Simulation summary

BiCoO3 (Cc) | r2SCAN+U | magnetization M 0.00 μ_B/atom
LiYS2 (R-3m) | r2SCAN meta-GGA | magnetization M 0.00 μ_B/atom
orthorhombic TcZr2 (Cmcm, No. 63) | r2SCAN meta-GGA | magnetization M 0.00 μ_B/atom
monoclinic TeSe5 (P2, No. 3) | optB86b-vdW | magnetization M 0.00 μ_B/atom
rhombohedral Ga5Sr5Si3H2 (R3m, No. 160) | DFT (PBEsol) | magnetization M 0.00 μ_B/atom
tetragonal MgAg2I4 (I-42m, No. 121) | r2SCAN+rVV10 | magnetization M 0.00 μ_B/atom
cubic CdHgMgLi (F-43m, No. 216) | r2SCAN meta-GGA | magnetization M 0.00 μ_B/atom
orthorhombic YGe2 (Cmcm, No. 63) | r2SCAN meta-GGA | magnetization M 0.00 μ_B/atom
orthorhombic ordered Ga0.2Al0.8As (Imm2, No. 44) | r2SCAN+rVV10 | magnetization M 0.00 μ_B/atom
YSc2B2N3 (Cmmm) | DFT (PBEsol) | magnetization M 0.00 μ_B/atom
wurtzite ZnSe | HSE06 hybrid DFT | magnetization M 0.00 μ_B/atom
Li2Ti2CO2 (R-3m) | r2SCAN+rVV10 | magnetization M 0.00 μ_B/atom
orthorhombic TeO2 (Pbcn, No. 60) | r2SCAN+rVV10 | magnetization M 0.00 μ_B/atom
orthorhombic Ir2RhLuB2 (Cmmm, No. 65) | r2SCAN+rVV10 | magnetization M 0.00 μ_B/atom
tetragonal GaGe3Si6 (I-4m2, No. 119) | DFT (PBEsol) | magnetization M 0.00 μ_B/atom
tetragonal Fe5V3H (P4/mmm, No. 123) | r2SCAN meta-GGA | magnetization M 1.21 μ_B/atom
PdIBr (P21/c) | r2SCAN+rVV10 | magnetization M 0.00 μ_B/atom
hexagonal GaMg2N (P6_3/mmc, No. 194) | r2SCAN+rVV10 | magnetization M 0.00 μ_B/atom
Sc2TaN3 (P63/mmc) | r2SCAN meta-GGA | magnetization M 0.00 μ_B/atom
tetragonal BeIr2LuB (I4mm, No. 107) | r2SCAN meta-GGA | magnetization M 0.00 μ_B/atom
rhombohedral LiInC2O6 (R-3, No. 148) | HSE06 hybrid DFT | magnetization M 0.00 μ_B/atom
orthorhombic LuBa3Sb2O9 (Immm, No. 71) | PBE0 | magnetization M 0.00 μ_B/atom
β-Zn2P2O7 (C2/m, No. 12) | r2SCAN meta-GGA | magnetization M 0.00 μ_B/atom
tetragonal SnInF3 (P4mm, No. 99) | r2SCANh | magnetization M 0.00 μ_B/atom